Calculated properties

Task: estimate the DFT-r2SCAN result for La4SiO8 in Pnma.
Answer: nearest neighbours (Si–O) 1.64 Å and nearest neighbours (La–O) 2.27 Å

Q: What does DFT-r2SCAN give for PtGeSe in Pca21?
A: The nearest neighbours (Ge–Se) is 2.47 Å and the nearest neighbours (Pt–Ge) is 2.47 Å.

Task: estimate the DFT-r2SCAN result for Sr2LaIrO6 in R-3.
Answer: nearest neighbours (Ir–O) 1.97 Å, nearest neighbours (La–O) 2.36 Å and nearest neighbours (Sr–O) 2.53 Å

Q: What does r²SCAN+rVV10 give for RbTlH2Cl4 in I422?
A: The nearest neighbours (H–Cl) is 1.55 Å, the nearest neighbours (Rb–Cl) is 3.31 Å and the nearest neighbours (Tl–Cl) is 3.31 Å.